At the r²SCAN level, NaOsO3 (space group P-1) shows a density of 7.24 g/cm3 and a cohesive energy E_c of 4.94 eV atom⁻¹. At the r²SCAN level, YbMnSi (space group Pnma) shows a density of 7.41 g/cm3, a decomposition energy ΔE_d (compound minus competing phases) of -40 meV/atom, a cohesive energy E_c of 3.87 eV atom⁻¹ and a density of states at the Fermi level of 0.71 per eV per atom.